Q: What does r²SCAN give for YSrSe2F (space group P4/nmm, #129)?
A: The field gradient Vzz (F) is 0.51 ×10²¹ V/m² and the field gradient's asymmetry (F) is 0.00.

Task: estimate the r²SCAN result for Y8GeAs4S3 (space group R-3m, #166).
Answer: field gradient Vzz (Ge) -0.72 ×10²¹ V/m², field gradient's asymmetry (Ge) 0.00, quadrupole coupling size (Ge) 3.39 MHz, highest NQR line (Ge) 0.565 MHz, field gradient Vzz (S) 1.34 ×10²¹ V/m² and field gradient's asymmetry (S) 0.10

Task: estimate the r²SCAN result for ZnMn8Ta3 (space group P3m1, #156).
Answer: field gradient Vzz (Zn) 1.42 ×10²¹ V/m², field gradient's asymmetry (Zn) 0.71, quadrupole coupling size (Zn) 4.20 MHz and highest NQR line (Zn) 1.17 MHz

Task: estimate the r2SCAN+rVV10 result for C10H10Br6CuN2 (space group P-1, #2).
Answer: field gradient Vzz (Cu) -13.4 ×10²¹ V/m², field gradient's asymmetry (Cu) 0.07, quadrupole coupling size (Cu) 71.2 MHz and highest NQR line (Cu) 35.6 MHz

Task: estimate the r2SCAN+rVV10 result for PbCa2GeCl8 (space group P2/m, #10).
Answer: field gradient Vzz (Ge) 1.27 ×10²¹ V/m², field gradient's asymmetry (Ge) 0.54, quadrupole coupling size (Ge) 6.02 MHz and highest NQR line (Ge) 0.980 MHz

Task: estimate the r²SCAN result for Y2Fe2Rh2IrB4 (space group Fmmm).
Answer: field gradient Vzz (B) 0.83 ×10²¹ V/m², field gradient's asymmetry (B) 0.98, quadrupole coupling size (B) 0.811 MHz and highest NQR line (B) 0.465 MHz

Task: estimate the r2SCAN+rVV10 result for Ga3HfCl7 (space group Cm).
Answer: field gradient Vzz (Hf) 1.77 ×10²¹ V/m², field gradient's asymmetry (Hf) 0.93, quadrupole coupling size (Hf) 144 MHz and highest NQR line (Hf) 28.0 MHz

Task: estimate the r²SCAN result for Sn2Pd8Mn (space group Immm, #71).
Answer: field gradient Vzz (Mn) -0.48 ×10²¹ V/m², field gradient's asymmetry (Mn) 0.90, quadrupole coupling size (Mn) 3.81 MHz, highest NQR line (Mn) 1.02 MHz, field gradient Vzz (Sn) -2.64 ×10²¹ V/m² and field gradient's asymmetry (Sn) 0.82

Q: What does r²SCAN give for Ca2RuZn3 (space group R-3m)?
A: The field gradient Vzz (Ca) is 3.08 ×10²¹ V/m², the field gradient's asymmetry (Ca) is 0.00, the quadrupole coupling size (Ca) is 3.04 MHz, the highest NQR line (Ca) is 0.651 MHz, the field gradient Vzz (Ru) is -3.55 ×10²¹ V/m² and the field gradient's asymmetry (Ru) is 0.00.

Task: estimate the r²SCAN result for YbLi2GeO2S2 (space group C2, #5).
Answer: field gradient Vzz (Li) -0.21 ×10²¹ V/m², field gradient's asymmetry (Li) 0.85, quadrupole coupling size (Li) 0.207 MHz, highest NQR line (Li) 0.115 MHz, field gradient Vzz (Ge) 3.68 ×10²¹ V/m² and field gradient's asymmetry (Ge) 0.55

Task: estimate the r2SCAN+rVV10 result for MnRb6Se4 (space group P6_3mc, #186).
Answer: field gradient Vzz (Mn) 0.22 ×10²¹ V/m², field gradient's asymmetry (Mn) 0.02, quadrupole coupling size (Mn) 1.72 MHz and highest NQR line (Mn) 0.515 MHz

Task: estimate the r²SCAN result for InIr5Ta4 (space group Pmmm, #47).
Answer: field gradient Vzz (In) 6.02 ×10²¹ V/m², field gradient's asymmetry (In) 0.70, quadrupole coupling size (In) 112 MHz and highest NQR line (In) 18.0 MHz